DFT results

compound  case  functional  remark  TS Ni···C distance (bond cleavage) [Å]  imaginary frequency of the transition state (magnitude, rigid slab) [cm-1]  net charge on the adsorbate at the saddle point (Bader partitioning) [e]  ZPE(TS) − ZPE(reactant state) [eV]
reaction Ni(CH2CHCH2)(Cp)* → Ni(Cp)* + CH2CHCH2* on Si-terminated NiSi2(111) precovered with 7.8 Cl per nm²  cell cross-section 1.15 nm^2  rev-vdW-DF2  the surface itself rearranges; the layer rearranges into a higher form than its reference, and a lower one may exist  2.91  76  0.05  -0.03